Calculated properties

| compound | case | functional | remark | result |
|---|---|---|---|---|
| OH-terminated α-cristobalite SiO2(101) with 4.9 single Si-OH groups per nm² | band of the Si-O stretch of O bonded to Hf and Si (mixed with the rock of CH3 bonded to C; one mode per cell) at the reacting site after the step O-HfCl3* + iPrOH → O-HfCl2(OiPr)* + HCl (earlier: HfCl4 binds at O-H and loses Cl as HCl), simulation cell of 1.6 nm² | DFT (PBEsol) | such values missed their lab check in r2SCAN+rVV10; another conformer than in r2SCAN+rVV10; the product may have lower forms | harmonic frequency 1028 cm-1 |
| free-standing (112) slab of tetragonal (P42/nmc) HfO2 with 10 cation layers | indexed with a = 3.6 Å, b = 3.6 Å, c = 5.2 Å, no adsorbates | one-shot HSE06 on r²SCAN+rVV10 orbitals and geometries | not checked against measurements; it may have no barrier to the lower form; only metastable | surface energy γ (mean of both faces) 1.55 J/m2; energy measured from that of the bulk P21/c monoclinic structure 506.3 meV per cation |
| amorphous Ga2O3 | H atom (of a hydroxyl; nearest O at 0.978 and 1.98 Å; its O has Ga at 1.83 Å (which has 4 O), Ga at 2.03 Å (6 O)) at interstitial H (charge -1; as a hydroxyl; nearest metals Ga at 2.3 Å, Ga at 2.5 Å, Ga at 2.7 Å, Ga at 2.8 Å and Ga at 3.0 Å) | LAK on r²SCAN geometries | such values missed their lab check, which had only other elements; a learned potential made the glass; metals trap two of the electrons; includes a lasting rearrangement of the glass | electric quadrupole coupling constant C_Q of the ²H nucleus 0.249 MHz; electric-field-gradient (EFG) asymmetry η 0.13 |
| gas-phase ion-pair formation e⁻ + SiMe3(NMe2) → SiMe3⁻ + NMe2⁺ (rearranged) + e⁻ | - | B2GP-PLYP-D3(BJ)//ωB97X-D3(BJ) | not checked against measurements | thermodynamic energy threshold E_thr at 0 K 9.00 eV |
| alpha-Al2O3 | Si_Al–Cl_O, lowest-energy configuration for each charge state | r2SCAN meta-GGA | not checked against measurements | V_rel (q = -1, EF = VBM) 22.7 Å3; charge-state -1 relaxation volume, Fermi level pinned to the conduction band edge 14.7 Å3 |
| elementary step *N2H4 → 2 *NH2 on Mo(110) in the presence of 2.7 preadsorbed N(CH3)2 species per nm² | A = 1.12 nm² | optB88-vdW//rev-vdW-DF2 | the same calculation in rev-vdW-DF2 missed its lab check on clean surfaces' barriers | reaction barrier measured from the adsorbed reactant 0.12 eV; Ea,rev (from separately adsorbed products) 3.14 eV; ΔΔE_TS (covered − clean, each vs. gas phase) 0.24 eV |
| initially clean buckled-dimer Si(100)-p(2×2) with 10.2 Cl atoms added per nm² | one impact of a neutral 35 eV Ar atom, along the normal, straight-in line passing 1.55 Å from Cl (z = −0.7 Å) and 1.81 Å from Cl (z = −1.9 Å), z from the top, slab at 0 K, depth convention positive below the host's highest atom | r²SCAN molecular dynamics | one trajectory, not a mean | kinetic energy of the substrate at t = 1 fs 0.00 eV; kinetic energy of the substrate at t = 6 fs 0.00 eV; kinetic energy of the substrate at t = 11 fs 0.01 eV; kinetic energy of the substrate at t = 16.1 fs 0.13 eV; kinetic energy of the substrate at t = 21.5 fs 1.35 eV; kinetic energy of the substrate at t = 27.4 fs 4.17 eV |
| PH3 on the bare ruthenium (10-10) surface | molecular adsorption, coverage 1.09 nm⁻² | vdW-DF2 | at best metastable, as a reacted form is lower in r2SCAN+rVV10 | shortest bond from adsorbate P to surface Ru 2.36 Å |
| bare Cu(111) | C atom (in C11H10Co2O5; bonded to 2 C and 2 Co) of the adsorbed product of the step CCTBA → CO* + C11H10Co2O5* (CCTBA dissociates at its Co-C bond), coverage 1.14 per nm² | r²SCAN ΔSCF on r²SCAN+rVV10 geometries | not checked against measurements; the product may have lower forms | core-level C 1s binding-energy shift (relative to C bonded to 2 C and 2 Co in gaseous CCTBA, after adding the adsorbate-free surface's work function) -1.57 eV; initial-state part of the C 1s shift (relative to C bonded to 2 C and 2 Co in gaseous CCTBA, after adding the adsorbate-free surface's work function) 0.44 eV; final-state (screening) part of the C 1s shift (relative to C bonded to 2 C and 2 Co in gaseous CCTBA, after adding the adsorbate-free surface's work function) -2.01 eV |